DFT results

With r2SCAN meta-GGA, we obtain for Ca3MgO4 [Cmmm] a vibrational Helmholtz energy A_vib at 50 K of 57 meV/atom, a vibrational Helmholtz energy A_vib at 100 K of 56 meV/atom, a vibrational Helmholtz energy A_vib at 200 K of 48 meV/atom, a vibrational Helmholtz energy A_vib at 298 K of 32 meV/atom, a vibrational Helmholtz energy A_vib at 600 K of -56 meV/atom and a vibrational Helmholtz energy A_vib at 1000 K of -230 meV/atom.